Within RPBE//r2SCAN+rVV10, the reaction Hf(OH)* + F* + H2O(g) → Hf(OH)2* + HF(g) at a top Hf atom (originally bonded to 6 F) on (100) HfF₄ (surface area of 1.52 nm² per cell) (remark: not checked against measurements) is found to have a reaction energy of ligand uptake of 0.37 eV. Within RPBE//r2SCAN+rVV10, the reaction HfCl* + F* + HCl(g) → HfCl2* + HF(g) at a top Hf atom (originally bonded to 6 F; already out on the surface, 6.3 Å from its lattice site) on F-covered monoclinic HfO₂(-111), 18.3 F atoms/nm² (1.31 nm² cell of a rebuilt version of the surface) (remark: not checked against measurements; the surface has many rebuilt forms, and lower ones may exist; the surface is metastable, as it has a lower form) is found to have a reaction energy of ligand uptake of 0.32 eV. The reaction Al(PEt3)* + PEt3(g) → Al(PEt3)2* at the added Al atom (originally bonded to 5 F) on α-AlF₃(01-12) with one extra AlF₃ formula unit (surface area of 1.92 nm² per cell) was studied in rev-vdW-DF2//r2SCAN+rVV10 (remark: not checked against measurements; a state may be metastable), where its reaction energy of ligand uptake equals -1.53 eV. The reaction Ga* + en(g) → Ga(en)* (en = ethylenediamine) at a top Ga atom (originally bonded to 5 F) on 5-coordinated surface site of GaF₃ (01-12) (surface area of 2.01 nm² per cell) was studied in ωB97M-V//r2SCAN+rVV10 (remark: not checked against measurements), where its reaction energy of ligand uptake equals -3.42 eV.